BaAg2Al3 (space group #191) was studied in r2SCAN+D3(BJ)-ATM, where its density of states N(E) averaged over approximately E_F ± 0.2 eV equals 0.336 states/eV per atom.
Within HSE06, HfNiTi2Si4 (space group Pm) is found to have a heat of formation of -0.55 eV per atom.
Ca2Pt3Sn (space group #166) was studied in PBEsol, where its lowest optical-branch frequency at the BZ center (negative for an imaginary mode) equals 65.74 1/cm, its phonon resistivity ρ_ph perpendicular to c at T = 300 K equals 24.61 μΩ cm, its e-ph resistivity at 300 K (I ∥ c) equals 8.818 μΩ cm, its λ equals 0.329 and its electronic mean free path at T = 300 K equals 8.809 nm.
Within PBEsol, ZnAgGaTe3 (space group Cm) (remark: without LO-TO splitting) is found to have a top zone-centre optical mode of 215 1/cm.
Within PBEsol, VFeRhPt (space group #47) (remark: doubtful) is found to have a net spin moment of 0.42 μB per atom.
Measurements on unstrained TiO2 (anatase, I41/amd) find a band gap of 3.2 eV (bulk). Within AK13, anatase titanium dioxide (+3% shear, axes [100] and [001]) is found to have a calculated bandgap energy of 2.57 eV.
Within TASK, La2TeSeH2 (space group #187) is found to have a directional harmonic mean hole mass ⟨1/m_h*⟩⁻¹ of 1.556 m_0.
Within rVV10, V3O4 (space group #139) (lattice parameters set to Ti3O4 values) (remark: doubtful) is found to have a net spin moment of 0.20 μB per atom.